First-principles data

PET-OMat-S (machine-learned potential) run on tetragonal CaCs2Cl2I2 in I4/mmm, (100) surface, thickness t = 13.5 Å finished: surface energy = 0.16 J/m²
DFT-PBEsol run on WMn2Ga in Fm-3m finished: magnetic moment = 0.23 μB per atom
SG4 run on orthorhombic Mo2ReTi5 in Pmm2 finished: volume = 15.7 Å³ per atom
DFT-HSE06 run on orthorhombic Al8AgNi6Pt in Cmmm, neutral Ag_Ni (site 3 of 3), 32 atoms per supercell, pure elements as reference (remark: doubtful: it includes the strain energy of another functional's geometry) finished: formation energy = 1.72 eV